First-principles data

| compound | space group | system | method | remark | ¹⁹⁷Au isotropic hyperfine coupling constant [MHz] | ¹⁹⁷Au hyperfine anisotropy parameter (A_∥ − a_iso)/2 [MHz] |
|---|---|---|---|---|---|---|
| diamond cubic Si | No. 227 | pair made of a Na interstitial defect and substitutional Au, charge +1, spin 1/2, about Cs symmetry, nucleus: Au with 4 Si at 2.42 to 2.49 Å and 1 Na at 2.68 Å, part of the defect, 2.42 Å from the atom with the most spin | r²SCAN on HSE06 geometries | transition-metal guests' couplings missed their lab check; the ground state is unsure | -38.7 | 16.0 |